At the rev-vdW-DF2//r²SCAN+rVV10 level, the removal of one surface atom as GaF3(g) on originally adsorbate-free amorphous InGaZnO4 following oxygen-to-fluorine exchange (7.7 O removed per nm², 2 F added per O removed) (surface unit cell of 1.16 nm²) (remark: not checked against measurements; a rebuilt layer, which a real surface needn't reach; an upper bound; one patch of a glass that a learned potential made) shows a removal energy (at the easiest site found, with any ligands taken from the surface) of 2.76 eV.
At the r²SCAN+rVV10 level, the reaction Hf(NMe2)4 → C8H23HfN4* + H* (by C-H scission; Hf(NMe2)4 = tetrakis(dimethylamido)hafnium) at a full inhibitor layer of benzotriazole (bound by benzotriazole → C6H4N3* + ½ H2; 4.7 per nm²), less one molecule per cell, on bare Cu(111) (1.48 nm² cell) (remark: the inhibitors move aside, over an unknown barrier) shows a Bader charge of the reacting Cu atom at the transition state of 0.04 e, a Bader charge of the reacting C atom at the transition state of 0.58 e and a Bader charge of the reacting H atom at the transition state of -0.19 e.
According to r²SCAN+rVV10, an inhibitor layer of isopropanol (bound by iPrOH → C3H7O* + ½ H2) on clean Mo(110) (1.54 nm² supercell, coverage of 0.7 molecules/nm²) has a fraction of the surface covered by the molecules' van der Waals spheres of 0.16, a diameter of the widest opening of 9.4 Å and a mean height of the molecules' top atoms above the surface of 4.5 Å.
At the r²SCAN on HSE06 geometries level, Se on Si's site next to a vacancy of Si in diamond cubic Si (space group Fd-3m) (charge +1, spin 1/2, about Cs symmetry, nucleus: Si with 4 Si at 2.35 to 2.36 Å, 3.83 Å from the atom with the most spin, mean of 2 alike) (remark: the isotropic part lacks core polarization) shows an isotropic ²⁹Si hyperfine coupling a of -30.0 MHz and an axial ²⁹Si hyperfine coupling b (A∥ = a + 2b) of -4.92 MHz.
According to HSE06 ΔSCF on r²SCAN+rVV10 geometries, an F atom (bonded to Hf of the surface; accepting an H bond from O) of reacted HF (split into F (on Hf) and H (on O)) on clean monoclinic HfO2(-111) surface (adsorption density 0.76 nm⁻²) (remark: its lab check passed, but had no case like this; other products may be lower) has a core-level F 1s binding energy (from the vacuum level of the adsorbate-free surface, calibrated to one measured line) of 689.09 eV.
At the optB88-vdW//rev-vdW-DF2 level, Al(Me-amd)(C2H5) adsorbed on Al-terminated θ-CuAl2(001) (Me-amd: N,N'-dimethylacetamidinate) (remark: the same calculation in rev-vdW-DF2 missed its lab check) shows a formation energy (against Al(s), CH4(g), NH3(g) and H2(g)) of 2.87 eV.
At the scalar-relativistic CCSD(T) level, an isolated pair of neutral Sc and Ru atoms (lowest electronic state found, relative to the separate atoms) (remark: not checked against measurements; less sure, as one determinant describes the pair poorly) shows an interaction energy (1.5 Å apart) of 2.566 eV, an interaction energy (1.6 Å apart) of -0.737 eV and an interaction energy (1.8 Å apart) of -2.962 eV.
According to r²SCAN+rVV10, the reaction Si-H + H2O → Si-OH + H2 of one molecule with one Si-H bond in hydrogenated amorphous silicon carbide (SiC:H) with 42% H (modelled as Si40C44H60) (at one 1.48 Å bond picked as typical, with the attacked Si bonded to H at 1.48, C at 1.85, C at 1.87 and C at 1.89 Å, and the leaving H to 1 Si) (remark: this method missed its lab check on reaction energies; the glass is a bond-switching model) has a reaction energy (from the free gas and the empty glass, with the by-product removed to the gas, negative if favourable) of -0.90 eV.
According to BEEF-vdW on rescaled rev-vdW-DF2 geometries, outward hopping of C atoms at the RhAl(110) surface with Al/Rh termination (carbon at 1.3 atoms/nm², resurfacing from the most favorable site at most 2.15 Å deep to the most favorable surface site) (remark: not checked against measurements; a lower route may have been missed) has an overall barrier (without zero-point energy) of 0.23 eV.
At the rev-vdW-DF2 level, the reaction Co(acac)2(g) + 2 SiH3Cl(g) → CoSi2(s) + 2 CH3CCH(g) + 2 HCHO(g) + 2 CO(g) + 3 H2(g) + 2 HCl(g) (acac: acetylacetonate) (remark: this method missed its lab check, putting depositions too far uphill) shows an electronic reaction energy of 8.18 eV, a reaction free energy with each gas at 1 bar (200 °C) of 1.79 eV, a reaction free energy with each gas at 1 bar (300 °C) of 0.63 eV and a reaction free energy with each gas at 1 bar (400 °C) of -0.52 eV.
At the ωB97M(2) with measured sublimation enthalpies and rev-vdW-DF2's formation energy of the solid level, MoSi2 deposition via Mo(C6H6)2(g) + 2 SiCl4(g) + 4 H2(g) → MoSi2(s) + 2 C6H6(g) + 8 HCl(g) (remark: the same calculation in ωB97M-V missed its lab check) shows a reaction enthalpy at 298 K of 3.20 eV.
At the HSE level, cation-deficient wurtzite Al0.67Sc0.33N with 2.08% of cation sites vacant to compensate Hf on 6.25% of cation sites (no applied stress, one SQS realization with cell contents Al28Sc16Hf3N48, uniformly poled (one domain)) (remark: the same calculation in r2SCAN+rVV10 missed its lab check) shows a piezoelectric constant d33 of 28.0 pm/V, a piezoelectric constant d31 of -9.8 pm/V, a piezoelectric constant d15 of -1.8 pm/V and a piezoelectric constant d33,f of a clamped film (along c) of 14.43 pm/V.